Simulation summary

Ba$_{4}$Mn$_{3}$O$_{9}$ (space group Imm2) was studied in r2SCAN+U, where its crystal density equals 5.99 g cm⁻³ and its energy above the convex hull of competing phases equals 16 meV/atom.
RhF$_{4}$ (rhodium(IV) fluoride) (space group Fdd2) was studied in r2SCAN meta-GGA, where its mean atomic volume equals 12.6 Å³/atom.
C$_{7}$H$_{2}$NBr$_{3}$ (space group P2$_{1}$/m) was studied in r2SCAN+rVV10, where its formation energy per atom equals 0.18 eV per atom.
Cs$_{3}$F$_{6}$Tl (space group Fm-3m) was studied in G₀W₀@r2SCAN (with r2SCAN's spin-orbit coupling added), where its calculated G0W0+SOC direct band gap equals 7.74 eV and its calculated difference between the direct and fundamental band gaps (G0W0+SOC) equals 0.62 eV.
Within HSE06 hybrid DFT, Cs$_{2}$F$_{4}$Hg (space group I4/mmm) is found to have a formation energy per atom of -2.27 eV per atom.
Within r2SCAN meta-GGA, RhSe$_{6}$Zr$_{2}$ (space group R-3) is found to have a formation energy per atom of -1.12 eV per atom.
inverse spinel diiron nickel tetraoxide (space group Imma) (transition: Curie) was studied in r2SCAN linear response, Monte Carlo, where its Curie temperature from linear response equals 874 K. When NiFe2O4 (Fd-3m) is measured, the Curie temperature is 858 K (ferrimagnetic).
Within r2SCAN+rVV10, LiCuRuF6 (space group C2) is found to have a formation energy per atom of -2.16 eV per atom.
Within PBEsol+DMFT at 600 K, SrTcO3 (space group Pm-3m) (double counting: following, kelvin: 600) is found to have a magnetic-ion character at the poorer band edge in DMFT, set to 0 if gapless or if a wide band determines the gap of 71 %.
Within HSE06 hybrid DFT, CdNa$_{2}$O$_{2}$ (space group P4$_{2}$/nmc) is found to have a calculated E$_{g}$ of 2.04 eV.
Within r2SCAN+U, CrGeO4 (space group I41md) is found to have a maximum on-site magnetic moment of 1.84 Bohr magnetons, a magnetization of 0.41 T, a magnitude of the spin polarization at the Fermi level of 100 % and an energy of the lowest non-ferromagnetic order relative to the ferromagnetic state of 29.6 meV per magnetic atom.
As$_{3}$CrLi$_{2}$Mn$_{3}$ (space group C2/c) was studied in r2SCAN meta-GGA, where its maximum on-site magnetic moment equals 3.99 Bohr magnetons and its magnetization equals 0.00 T.